{"formula": "a-InGaZnO4 (cooling rate 3 K/ps)", "case": "O atom (bonded to 1 In, 1 Ga and 2 Zn; 3.12 Å from the defect) at interstitial H (charge -1; as H on metal; nearest metals Zn at 1.6 Å, Zn at 1.8 Å, Ga at 2.8 Å, Ga at 3.0 Å and In at 3.1 Å)", "xc": "LAK on r2SCAN geometries", "remark": "such values missed their lab check; a learned potential made the glass; usually not the lowest form at this charge", "C_Q (e²qQ/h) of ¹⁷O [MHz]": -3.35}